First-principles data

PET-OMat-S (machine-learned potential) run on Au4VNb3 (#139) finished: polycrystalline transverse sound velocity = 2.126 km s⁻¹, Debye characteristic temperature from elastic data = 274.5 K